Calculated properties

crystal  symmetry  case  functional  result
Rb4TiO4  C2/c, no. 15  (11-1) face  r2SCAN meta-GGA  surface energy per unit area 0.38 J m-2
TiTe5  Cmcm, no. 63  -  r2SCAN+D4  modulus of elasticity in shear 12 GPa; E 30 GPa
Li4GaAl3O8  P1  -  r2SCAN meta-GGA  net magnetic moment μ 0.00 μB per atom
MnAuS2  P-6m2, no. 187  (10-12) face  r2SCAN meta-GGA  surface energy per unit area 0.72 J m-2
Pr2C24Br5  C2/m, no. 12  -  r2SCAN+rVV10  theoretical density 3.76 g/cm^3; energy relative to the most stable decomposition products 70 meV atom⁻¹; electronic density of states at the Fermi level N(EF) 0.08 per eV per atom
KMn4Ir2As2  P4/mmm, no. 123  -  r2SCAN meta-GGA  ΔEf -0.52 eV/atom
NaTi3Ru2IrAlBi  I-4m2, no. 119  -  DFT (PBEsol)  bulk modulus B 83 GPa
Mo6Os7Ir2N3  Cm, no. 8  -  r2SCAN meta-GGA  theoretical density 16.62 g/cm^3; energy relative to the most stable decomposition products 56 meV atom⁻¹; crystal binding energy relative to isolated atoms 6.86 eV/atom; electronic density of states at the Fermi level N(EF) 0.54 per eV per atom
IrPd6Au2Zn9  Cmmm, no. 65  -  r2SCAN meta-GGA  ΔEf -0.47 eV/atom
monoclinic Cu6Sn5  -  (21-1) face  RPBE  surface energy per unit area 0.63 J m-2
La4CuAl3O12  R-3, no. 148  -  r2SCAN meta-GGA  cell volume per atom 11.1 Å^3/atom
YAgTe2  P-42_1m, no. 113  -  r2SCAN meta-GGA  ion-clamped dielectric constant (r²SCAN) 9.74
TiO2(HF)·H2O  P-1, no. 2  -  HSE06 hybrid DFT  calculated minimum vertical gap between the valence and conduction bands 4.69 eV
CaSiP2  I-42d, no. 122  -  HSEsol  cell volume per atom 21.1 Å^3/atom
ordered W0.5Mo0.5  Cmme, no. 67  -  DFT (PBEsol)  net magnetic moment μ 0.00 μB per atom
Au6AlSe2  P21/m  -  DFT (PBEsol)  ΔEf -0.11 eV/atom